First-principles data

InAl3P2As2 (space group Pmm2), +1.6% uniaxial strain along [100], other dimensions held by GLLB-SC => electron effective mass m* 0.32 mₑ